{"formula": "C7H5NO3S", "sg": "P21/c", "xc": "DFT-HSE06", "theoretical bandgap [eV]": 4.6}
{"formula": "tetragonal GdBiOSe2", "sg": "P4/nmm, tetragonal", "xc": "DFT-HSE06", "theoretical bandgap [eV]": 1.0}
{"formula": "tetragonal NaPbBrF2", "sg": "P4mm, tetragonal", "xc": "DFT-r2SCAN", "theoretical bandgap [eV]": 3.8}
{"formula": "Ca4InGa2", "sg": "R-3m", "xc": "DFT-r2SCAN", "theoretical bandgap [eV]": 0.0}
{"formula": "monoclinic MnPuCl6", "sg": "C2/m, monoclinic", "xc": "DFT-HSE06", "theoretical bandgap [eV]": 1.8}
{"formula": "tetragonal Y2Pt3AgSi4", "sg": "P-4m2, tetragonal", "xc": "DFT-r2SCAN", "theoretical bandgap [eV]": 0.0}
{"formula": "AgInZrSe3", "sg": "P21/m", "xc": "DFT-HSE06", "theoretical bandgap [eV]": 0.8}
{"formula": "K2Np2O7", "sg": "Imma", "xc": "r²SCAN+U", "theoretical bandgap [eV]": 2.2}
{"formula": "K4Ce3DyS8", "sg": "R-3m", "xc": "r²SCAN+rVV10", "remark": "4f levels left out", "theoretical bandgap [eV]": 0.7}
{"formula": "trigonal ordered LaGaBr0.5Cl0.5", "sg": "P3m1, trigonal", "xc": "DFT-HSE06", "theoretical bandgap [eV]": 0.1}
{"formula": "rhombohedral CaWF6", "sg": "R-3, rhombohedral", "xc": "r²SCAN+U", "theoretical bandgap [eV]": 2.3}
{"formula": "orthorhombic Hf3Mn4Si4", "sg": "Immm, orthorhombic", "xc": "DFT-r2SCAN", "theoretical bandgap [eV]": 0.0}
{"formula": "monoclinic AcAg3F8", "sg": "Cm, monoclinic", "xc": "DFT-r2SCAN", "theoretical bandgap [eV]": 0.6}
{"formula": "AcSb", "sg": "Fm-3m", "xc": "DFT-HSE06", "theoretical bandgap [eV]": 0.1}
{"formula": "C12H32N2O9", "sg": "C2", "xc": "DFT-HSE06", "theoretical bandgap [eV]": 6.8}
{"formula": "monoclinic WFe3Ir4", "sg": "C2/m, monoclinic", "xc": "DFT-r2SCAN", "theoretical bandgap [eV]": 0.0}